r2SCAN meta-GGA run on NiRuSc₂ in Fm3̄m, cubic, Mg-for-Sc substitution, 1 in 16 finished: near-Fermi-level density of states (DOS, window half-width ≈ 0.4 eV) = 0.404 states/eV per atom
MS-B86bl run on Pd₄BaB in Pnma, orthorhombic, Ag-for-Pd substitution (11-fold site), 1 in 16 finished: near-Fermi-level density of states (DOS, window half-width ≈ 0.4 eV) = 0.301 states/eV per atom
r²SCAN+SOC run on Ga₃AlAuCu₃Zr₄ in R3m, rhombohedral finished: near-Fermi-level density of states (DOS, window half-width ≈ 0.4 eV) = 0.169 states/eV per atom, E_mix (ref. Zr₄Au₄AlGa₃ and Zr₄Cu₄AlGa₃, both P4̄3m) = 10.76 meV/atom
N12 run on In4HgSeTe2 in P2/m, Ga substituting for Hg, 1 in 4 finished: near-Fermi-level density of states (DOS, window half-width ≈ 0.4 eV) = 0.372 states/eV per atom
HSE12s run on Sb₃AsTe₃ in C2/m, monoclinic finished: near-Fermi-level density of states (DOS, window half-width ≈ 0.4 eV) = 0.115 states/eV per atom
r2SCAN meta-GGA run on SnGe₉ in Imm2, orthorhombic finished: near-Fermi-level density of states (DOS, window half-width ≈ 0.4 eV) = 0.028 states/eV per atom
DFT (PBEsol) run on A15 IrTi₃ in Pm3̄n, cubic, Mo-for-Ir substitution, 1 in 8 finished: near-Fermi-level density of states (DOS, window half-width ≈ 0.4 eV) = 1.345 states/eV per atom
HSE06 hybrid DFT run on YCrPt6 in P4/mmm, neutral Pt vacancy (next to 4 Cr and 8 Pt), 32-atom cell (remark: doubtful: the cells may be in different spin or electronic states, so their differences needn't come from the stated change) finished: near-Fermi-level density of states (DOS, window half-width ≈ 0.4 eV) = 0.557 states/eV per atom, degree of spin polarisation around EF = 14.47 %, total spin magnetic moment of the cell = 12.18 μ_B
DFT (PBEsol) run on Cu₅Sc in F4̄3m, cubic, neutral Cu vacancy (16-fold site), 48-atom cell (remark: doubtful: a label or description may not fit the structure that was computed) finished: near-Fermi-level density of states (DOS, window half-width ≈ 0.4 eV) = 0.514 states/eV per atom
r2SCAN meta-GGA run on CuAuRh₂Mg₄ in R3̄m, rhombohedral, Sn-for-Mg substitution (14-fold site), 1 in 16 finished: near-Fermi-level density of states (DOS, window half-width ≈ 0.4 eV) = 0.382 states/eV per atom
r²SCAN+SOC run on TiHf4NbC6 in P3m1, Zr substituting for Hf (site 1 of 4), 1 in 16 finished: near-Fermi-level density of states (DOS, window half-width ≈ 0.4 eV) = 0.191 states/eV per atom
r²SCAN+SOC run on InPdPtCa in F4̄3m, cubic, Cd-for-Ca substitution, 1 in 8 finished: near-Fermi-level density of states (DOS, window half-width ≈ 0.4 eV) = 0.423 states/eV per atom
optB88-vdW run on In₂Ag₃Au₃ in P3m1, trigonal finished: near-Fermi-level density of states (DOS, window half-width ≈ 0.4 eV) = 0.329 states/eV per atom
r2SCAN meta-GGA run on Mo₇Nb₉ in Pm3̄m, cubic, vanadium-for-Nb substitution (next to 7 Mo and 1 Nb), 1 in 18 finished: near-Fermi-level density of states (DOS, window half-width ≈ 0.4 eV) = 0.764 states/eV per atom
r2SCAN meta-GGA run on Ti₄SrO₈ in R3̄m, rhombohedral, La-for-Sr substitution, 1 in 4 finished: near-Fermi-level density of states (DOS, window half-width ≈ 0.4 eV) = 0.554 states/eV per atom
N12 run on SnHf₄AsN₂ in P6̄m2, hexagonal, Zr-for-Hf substitution (site 2 of 2), 1 in 16 (remark: doubtful) finished: near-Fermi-level density of states (DOS, window half-width ≈ 0.4 eV) = 0.374 states/eV per atom
HISS run on Co₇Hf₄Ge₆ in Im3̄m, cubic finished: near-Fermi-level density of states (DOS, window half-width ≈ 0.4 eV) = 0.423 states/eV per atom
r²SCAN+SOC run on Ga₂YLa in P4/mmm, tetragonal, neutral La vacancy, 32-atom cell finished: near-Fermi-level density of states (DOS, window half-width ≈ 0.4 eV) = 0.538 states/eV per atom
HISS run on BaRh3Ge2 in P6/mmm finished: near-Fermi-level density of states (DOS, window half-width ≈ 0.4 eV) = 0.256 states/eV per atom
HISS run on Ni₇Co₅Fe₄ in P2/m, monoclinic, neutral Fe vacancy (site 4 of 4), 32-atom cell finished: near-Fermi-level density of states (DOS, window half-width ≈ 0.4 eV) = 0.223 states/eV per atom, degree of spin polarisation around EF = -10.30 %, total spin magnetic moment of the cell = 54.05 μ_B, maximum atom-resolved spin moment = 3.420 μ_B
HSE06 hybrid DFT run on pentatungsten trisilicide in C2/c, monoclinic finished: near-Fermi-level density of states (DOS, window half-width ≈ 0.4 eV) = 0.468 states/eV per atom
HSE06 hybrid DFT run on Al₂CrNb₃C₂ in P3m1, trigonal, Sn-for-Al substitution (15-fold site), 1 in 8 finished: near-Fermi-level density of states (DOS, window half-width ≈ 0.4 eV) = 0.323 states/eV per atom
DFT (PBEsol) run on AgY₂Mg in Fm3̄m, cubic, neutral Ag self-interstitial, 32-atom cell finished: near-Fermi-level density of states (DOS, window half-width ≈ 0.4 eV) = 0.987 states/eV per atom
r2SCAN meta-GGA run on Zn₉Hf₂Sc in C2/m, monoclinic, Ga-for-Zn substitution (site 2 of 3), 1 in 27 finished: near-Fermi-level density of states (DOS, window half-width ≈ 0.4 eV) = 0.574 states/eV per atom